PBEsol predicts that NbNiGe [P4/nmm] has a computed Eg of 0.00 eV.
DD-PBE0 predicts that InAlCl6 [C2] (+1.5% uniaxial strain along [100]) has a computed minimum vertical band gap of 6.684 eV and a median of the energy distribution of optical transitions of 12.50 eV.